r2SCAN predicts that Bi2MgPdO6 (P21/c, #14) (remark: without LO-TO splitting) has a highest zone-center phonon of 606 cm-1.
r2SCAN + spin-orbit coupling gives holes in Sr(BrO3)2·H2O (C2/c, #15) (remark: The holes are so heavy that they may hop rather than move in bands, which the calculation assumes) a Seebeck coefficient at 300 K (doping 1e+18 per cm³) of 775 μV/K, a Seebeck coefficient at 300 K (doping 1e+19 per cm³) of 576 μV/K, a Seebeck coefficient at 300 K (doping 1e+20 per cm³) of 378 μV/K and a Seebeck coefficient at 300 K (doping 1e+21 per cm³) of 182 μV/K.
r2SCAN predicts that BaLa2ZnS5 (I4/mcm, #140) has an isochoric specific heat at 298 K of 0.328 J/(g K).
r2SCAN predicts that AgGa5Se4S4 (P-42m, #111) has a rms displacement at 298 K (S, c) of 0.102 Å and a rms displacement at 298 K (S, perpendicular to c) of 0.098 Å.
HSE06 + spin-orbit coupling gives holes in Mg4TeSe2S (P-4m2, #115) a Seebeck coefficient at 900 K (doping 1e+18 per cm³) of 736 μV/K, a Seebeck coefficient at 900 K (doping 1e+19 per cm³) of 538 μV/K, a Seebeck coefficient at 900 K (doping 1e+20 per cm³) of 339 μV/K and a Seebeck coefficient at 900 K (doping 1e+21 per cm³) of 135 μV/K.
r2SCAN gives tantalum dioxide (TaO2) (I41/a, #88) a rms displacement at 298 K (Ta, c) of 0.055 Å, a rms displacement at 298 K (Ta, perpendicular to c) of 0.056 Å, a rms displacement at 298 K (O, c) of 0.080 Å and a rms displacement at 298 K (O, perpendicular to c) of 0.080 Å.
r2SCAN+U and HSE06 predicts that Mg3Fe2O7 (Cmc21, #36) (remark: signs depend on the cell's orientation) has a piezoelectric stress coefficient (e15) of 0.56 C/m², a piezoelectric stress coefficient (e24) of 0.94 C/m², a piezoelectric stress coefficient (e31) of -0.43 C/m², a piezoelectric stress coefficient (e32) of 0.19 C/m² and a piezoelectric stress coefficient (e33) of 1.40 C/m².
r2SCAN + spin-orbit coupling predicts that zinc selenide (ZnSe) (R3m, #160) has a undoped Seebeck coefficient with scattering by density of states (900 K) of -994 μV/K.
r2SCAN + spin-orbit coupling predicts that stannite Cu2HgSnSe4 (I-42m, #121) (remark: The undoped crystal's own electrons and holes change the coefficient by 10 μV/K or more up to 10¹⁹ per cm³ at 300 K, up to 10²⁰ at 600 K and up to 10²⁰ at 900 K, and the second set's often at heavier doping and lower temperature too. Those values, of which some even have their sign reversed, hang on the gap, and on giving electrons and holes the same relaxation time. r2SCAN can close a real gap) has a undoped carriers of each sign (300 K) of 3.8e+18 per cm³, a undoped carriers of each sign (600 K) of 1.6e+19 per cm³ and a undoped carriers of each sign (900 K) of 4.1e+19 per cm³.
r2SCAN predicts that Rb2LiPO4 (Cmc21, #36) has a rms displacement at 298 K (Rb, a) of 0.122 Å, a rms displacement at 298 K (Rb, b) of 0.141 Å, a rms displacement at 298 K (Rb, c) of 0.130 Å, a rms displacement at 298 K (Li, a) of 0.116 Å, a rms displacement at 298 K (Li, b) of 0.131 Å and a rms displacement at 298 K (Li, c) of 0.118 Å.
r2SCAN + spin-orbit coupling gives conduction-band electrons in silver selenate (Ag2SeO4) (Fddd, #70) (remark: The undoped crystal's own electrons and holes change the coefficient by 10 μV/K or more up to 10¹⁸ per cm³ at 900 K, and the second set's often at heavier doping and lower temperature too. Those values hang on the gap, and on giving electrons and holes the same relaxation time. r2SCAN usually makes a gap too narrow. HSE06 gives these bands a gap of 2.16 eV) a highest power factor over relaxation time (300 K) of 2.5 ×10¹⁰ W/(m K² s), a highest power factor over relaxation time (600 K) of 7.0 ×10¹⁰ W/(m K² s) and a highest power factor over relaxation time (900 K) of 13 ×10¹⁰ W/(m K² s).
r2SCAN predicts that KMgP3O9 (P-6c2) has a formation energy of -2.55 eV/atom.